r2SCAN+rVV10 shifted to the HSE06 gap run on C12H28O4P2Se4 in P-1 finished: n(0) = 1.79, electronic part of the relative permittivity (εel) = 3.20, real refractive index (589 nm) = 1.85, birefringence in the long-wavelength limit = 0.349, birefringence Δn at 589 nm = 0.466, νd = 13
r2SCAN shifted to the HSE06 gap run on Li2AgAsO4 in #121 finished: n(0) = 1.79, electronic part of the relative permittivity (εel) = 3.20, real refractive index (589 nm) = 1.82, birefringence in the long-wavelength limit = 0.004, birefringence Δn at 589 nm = 0.006, νd = 38